Rb2HgCdF6 (space group Fm-3m) by r2SCAN => VB1–VB2 splitting 0.00 eV
calcite-type SrCO3 (space group R-3c, no. 167) by r2SCAN => VB1–VB2 splitting 0.06 eV
sodium silver aluminum sulfide NaAgAl2S4 (space group I-42m, no. 121) by r2SCAN => VB1–VB2 splitting 0.00 eV
Sr-Ho-Pa-Bi compound Sr2HoPaBi4 (space group P2/m, no. 10) by r2SCAN+rVV10 => VB1–VB2 splitting 0.00 eV
(N2H5)2(C2N8) (space group P-1) by r2SCAN+rVV10 => VB1–VB2 splitting 0.02 eV
GeTeCl (space group P-1) by r2SCAN+rVV10 => VB1–VB2 splitting 0.73 eV
Ag2Zn(CO3)2 (space group C2/m, no. 12) by r2SCAN => VB1–VB2 splitting 0.03 eV
yttrium magnesium phosphide YMg3P3 (space group P6_3/mmc, no. 194) by r2SCAN => VB1–VB2 splitting 0.00 eV
calcium tantalum oxide Ca4Ta6O19 (space group I23, no. 197) by r2SCAN => VB1–VB2 splitting 0.02 eV
Ba2WO3F4 (space group Cc, no. 9) by r2SCAN => VB1–VB2 splitting 0.00 eV
calcium copper oxide CaCu2O4 (space group I4_1/amd, no. 141) by r2SCAN => VB1–VB2 splitting 0.06 eV
SrLaCuTeS2 (space group Cmcm, no. 63) by r2SCAN+rVV10 => VB1–VB2 splitting 0.06 eV
C10H22N4S2 (space group P2_1/c, no. 14) by r2SCAN+rVV10 => VB1–VB2 splitting 0.00 eV
cesium cadmium chloride CsCd5Cl11 (space group C2/m, no. 12) by r2SCAN+rVV10 => VB1–VB2 splitting 0.22 eV
Zn4B6O12S (space group I-43m, no. 217) by r2SCAN => VB1–VB2 splitting 0.00 eV
potassium thallium lead sulfide KTlPbS2 (space group C2/m, no. 12) by r2SCAN+rVV10 => VB1–VB2 splitting 0.33 eV